Computed values

Formula & Symmetry & System & Functional & Remark & Result \\
\hline
Re & P6$_3$/mmc & suspended (0001)-oriented film, 1.78 nm in thickness,, 8-layer slab at 300 K, current in the [11$\bar{2}$0] direction & r2SCAN & not checked against measurements & ballistic Landauer conductance per width 23.1 G₀/nm; conductance per unit cross-section in the ballistic limit 1.00 ×10¹⁵ S/m²; ballistic conductance per unit area relative to bulk 0.903; bulk-normalized conductivity (CRTA, same τ as bulk) 0.982 \\
α-cristobalite SiO2(101) with 4.9 single silanols per nm² & - & band of the Si-O stretch of OH bonded to Si (mixed with the motion of the slab's own bonds; the highest in wavenumber of 3 such; one mode per cell) at the reacting site after the step O-H* + SiPh(OMe)3 → O-SiPh(OMe)2* + MeOH, 1.6 nm² cell & PBEsol & not checked against measurements; another conformer than in r2SCAN+rVV10; the product may have lower forms; rough, from few k-points & IR intensity per cell summed over both in-plane directions 40 km/mol \\
(Si, Ti) co-doped monoclinic ZrO$_2$ (P21/c) with 3.12% Si and 3.12% Ti on the cation sites & - & fully relaxed, single Zr$_{30}$SiTiO$_{64}$ SQS & LDA & not checked against measurements & direction-averaged optical permittivity 5.29 \\
gas-phase dissociation GeCl3(hfac)⁻ → GeCl2(hfac)⁻ (rearranged) + Cl & - & hfac: hexafluoroacetylacetonato & ωB97M-V//ωB97X-D3(BJ) & not checked against measurements & dissociation energy at 0 K 2.11 eV \\
water-solvated [Fe(CH$_2$N$_5$)(CH$_3$N$_5$)(OH)$_2$(H$_2$O)$_2$] complex & - & octahedral, sextet, ligand bound by 2 ring N, protonated at ring N; ligand, in any protonation state: 5-aminotetrazolate & ωB97M-V/SMD//B3LYP-D4 with no outer waters & - & spin population ρ$_s$(Fe) 4.27 \\
reaction Mo(CH2CHCH2)Cp(CO)2* → MoCp(CO)2* + CH2CHCH2* on Mo(110) precovered with 11.4 O per nm² & - & periodic surface cell of 1.75 square nanometres & harmonic transition-state theory on optB88-vdW//rev-vdW-DF2 & the same calculation in rev-vdW-DF2 missed its lab check on clean surfaces' barriers; the layer rearranges into a higher form than its reference, and a lower one may exist; the layer has a lower arrangement that the search missed; may be too fast, as any rise to the separated fragments isn't counted & log10 k$_f$(200 °C) in s⁻¹ 8.9; log10 k$_f$(300 °C) in s⁻¹ 9.5; log10 k$_f$(400 °C) in s⁻¹ 9.9 \\
alpha-Al2O3 & R-3c & Mg on Al's site next to interstitial Cu, charge -1, spin 1/2, about C3 symmetry, nucleus: O with 4 Al at 1.92 to 2.05 Å and 1 Cu at 2.18 Å, 3.9 Å from the atom with the most spin, mean of 3 alike & PBEsol on HSE06 geometries & this charge is never the stable one & ¹⁷O Fermi contact term -19.9 MHz; electron–nuclear dipolar coupling constant T for ¹⁷O (A∥ = A$_{iso}$ + 2T) -0.87 MHz; eQV_zz/h at the ¹⁷O nucleus 1.63 MHz; atomic spin population (Voronoi partitioning) 0.008 electrons \\
non-crystalline Ga-Zn oxide of metal composition Ga:Zn = 1:5 & - & O atom (bonded to 4 Zn at 1.96 to 2.03 Å) (the highest in coupling of 3 such), sample 7, generated by quenching, no defect introduced & r2SCAN & such values missed their lab check; a learned potential made the glass & electric quadrupole coupling constant C_Q of the O-17 nucleus -2.32 MHz; electric-field-gradient (EFG) asymmetry η 0.46 \\
W2C & P-31m & Ta migration by the vacancy mechanism, on W's site, paired with a vacancy of W & PBEsol on r2SCAN geometries & not checked against measurements; activation energies built on it missed their lab check & migration energy along [001] 3.13 eV; upper limit on the migration energy for diffusion in all three dimensions 3.22 eV; highest saddle-point energy for solute jumps, relative to the most stable solute–vacancy pair 2.63 eV \\
atomic nitrogen occupying a subsurface interstice of aluminum/nickel-terminated NiAl(110) & - & 4 N* per cell, areal density 5.7 nm⁻², weakest-binding one moved to its minimum-energy site 2.15–4.3 Å under the surface, other N* staying adsorbed & r2SCAN+rVV10 on rescaled rev-vdW-DF2 geometries & the same calculation in rev-vdW-DF2 missed its lab check on pure metals & E$_{rel}$ with respect to N_ads 0.45 eV \\
monolayer of AlGaSe$_3$ adopting the α-In$_2$Se$_3$ structure, layer sequence Se–Ga–Se–Al–Se from top to bottom & - & initialized polar with the tetrahedrally coordinated metal underneath the octahedrally coordinated one, then relaxed & r2SCAN & not checked against measurements; another form is lower than the polar one & valence-band maximum (VBM) vs. vacuum above the slab -6.387 eV; conduction-band minimum (CBM) measured from the upper-surface vacuum level -4.932 eV \\
ordered Hf$_{0.5}$Zr$_{0.5}$O$_2$ & Pc & C-Ta pair (C$_{O}$–Ta$_{Hf}$), polar orthorhombic phase, Hf and Zr in alternate (001) planes, charge 0, spin 1/2, on the O site with 2 Hf and 1 Zr at a mean 2.11 Å, about C1 symmetry, nucleus: Ta with 1 C at 1.97 Å and 6 O at 2.04 to 2.26 Å, part of the defect, 1.97 Å from the atom with the most spin & HSE06 & transition-metal guests' couplings missed their lab check; this charge is never the stable one; much of the isotropic part may be the PAW potential's error; the PAW potential made test molecules' isotropic parts too large; the orbital term is left out, and may be large; the isotropic part lacks core polarization; in a test radical the isotropic part was over 25% off the all-electron value & isotropic hyperfine coupling constant of ¹⁸¹Ta -77.2 MHz \\
gaseous PbCl4 & - & name: lead tetrachloride & binary-encounter-Bethe (BEB) theory on G0W0 levels//ωB97X-D3(BJ) & not checked against measurements; too low, as an outer core shell is left out & electron-impact TICS at 200 eV 12.1 Å²; electron-impact TICS at 500 eV 6.83 Å²; electron-impact TICS at 1000 eV 4.07 Å² \\
ferroelectric HfO$_2$ (space group Pca2_1) doped with yttrium at 12.5% of the cation sites in clusters of neighboring atoms and compensated by vacancies at 3.12% of the oxygen sites & - & no external stress, supercell composition Hf$_{28}$Y$_4$O$_{62}$ & r2SCAN & not checked against measurements & computed energy gap (counting any defect levels) 4.48 eV \\
wurtzite AlN & P6$_3$mc & Zr-N pair (Zr$_{Al}$–N$_{i}$), +1 charge state, S = 1/2, symmetry close to C1 & PBEsol on HSE06 geometries & - & net spin magnetization summed over all Al sites 0.08 electrons; net spin magnetization summed over all N sites 0.93 electrons; net spin magnetization summed over all Zr sites -0.01 electrons \\
wurtzite GaN & P6$_3$mc & Mn substitutional on Ga, defect charge +2, spin moment 2 μ$_B$, concentration 1·10²⁰ cm⁻³, neglecting scattering by free electrons and holes & HSE06 (partly with r2SCAN force constants) + T-matrix and Boltzmann transport & the same calculation in r2SCAN missed its lab check on dopants that give free carriers; the defect's scattering is probably a little low; leaves out scattering by the defect's spin or reorientation; the change in the bonds probably reaches beyond the atoms calculated; from a small supercell, whose images affect the defect strongly & mean defect scattering rate of 1 THz phonons 0.015 ns⁻¹; mean defect scattering rate of 1.5 THz phonons 0.089 ns⁻¹; mean defect scattering rate of 2 THz phonons 0.33 ns⁻¹; mean defect scattering rate of 3 THz phonons 2.3 ns⁻¹; mean defect scattering rate of 4 THz phonons 12 ns⁻¹; mean defect scattering rate of 6 THz phonons 59 ns⁻¹ \\